Task: estimate the r2SCAN meta-GGA result for TaRbB2O6 (space group Pmn21, orthorhombic).
Answer: density 4.56 g/cm³

Task: estimate the r2SCAN meta-GGA result for NbMn4Pt (space group F-43m).
Answer: density 10.1 g/cm³

Q: What does r2SCAN+rVV10 give for Bi4Cu2YLa (space group P4mm, tetragonal)?
A: The density is 9.76 g/cm³.

Task: estimate the r2SCAN meta-GGA result for Cr2Mn3Ga (space group P4/mmm) (remark: elastically unstable).
Answer: density 6.52 g/cm³

Task: estimate the r2SCAN meta-GGA result for Ti6Co7Ga16 (space group I4/mmm) (remark: metallic, and in good metals electrons carry most of the heat).
Answer: density 7.52 g/cm³, longitudinal sound speed 5.45 km/s, transverse sound speed 2.98 km/s, mean sound speed 3.32 km/s, Debye temperature 412 K and minimum lattice thermal conductivity 1.1 W/(m K)

Task: estimate the r2SCAN meta-GGA result for Gd3S4 (space group I-43d, cubic).
Answer: density 6.72 g/cm³

Task: estimate the r2SCAN meta-GGA result for Ti6V7 (space group R-3m).
Answer: density 5.44 g/cm³

Q: What does r2SCAN+U give for InNiO3 (space group Pnma, orthorhombic)?
A: The density is 7.24 g/cm³.

When FeSb2O4 (P42/mbc) is measured, the density is 5.53 g/cm³ (schafarzikite, single crystal).
Q: What does r2SCAN+U give for FeSb2O4 (space group P42/mbc)?
A: The density is 5.40 g/cm³.

Q: What does r2SCAN meta-GGA give for Sn2Pd2Ba (space group P4/nmm, tetragonal)?
A: The density is 7.95 g/cm³.

Q: What does r2SCAN meta-GGA give for Zr5Ge2Si2 (space group Cmce, orthorhombic) (remark: elastically unstable)?
A: The density is 6.30 g/cm³.

Q: What does r2SCAN meta-GGA give for BaRhF6 (space group Fm-3m)?
A: The density is 3.25 g/cm³.

Q: What does r2SCAN meta-GGA give for Ga2CuPtCa (space group P4/nmm, tetragonal)?
A: The density is 7.97 g/cm³.

Task: estimate the r2SCAN meta-GGA result for Ru3CaSr4O12 (space group Im-3m, cubic).
Answer: density 5.66 g/cm³

Q: What does r2SCAN meta-GGA give for RhAl6 (space group Cmcm)?
A: The density is 4.04 g/cm³.

Task: estimate the r2SCAN meta-GGA result for ZnSrF5 (space group C2/c, monoclinic).
Answer: density 3.72 g/cm³

Task: estimate the r2SCAN+U result for NiV2O6 (space group P42/mnm).
Answer: density 4.83 g/cm³

Task: estimate the r2SCAN+U+rVV10 result for MnGe2F6 (space group C2/c) (remark: elastically unstable).
Answer: density 3.71 g/cm³

Task: estimate the r2SCAN meta-GGA result for Ce6Mg23As (space group Fm-3m).
Answer: density 3.17 g/cm³

Q: What does r2SCAN meta-GGA give for FeTi4S8 (space group C2/m)?
A: The density is 3.57 g/cm³.

Q: What does r2SCAN meta-GGA give for BiSO3F (space group P21/m, monoclinic) (remark: elastically unstable)?
A: The density is 4.91 g/cm³.

Q: What does r2SCAN meta-GGA give for Pt4RhMg5 (space group P4/mmm, tetragonal) (remark: elastically unstable)?
A: The density is 10.9 g/cm³.

Task: estimate the r2SCAN meta-GGA result for lithium nitride hydride (space group I41/a, tetragonal).
Answer: density 1.24 g/cm³

Q: What does r2SCAN meta-GGA give for Ag7BiF12 (space group R-3)?
A: The density is 6.40 g/cm³.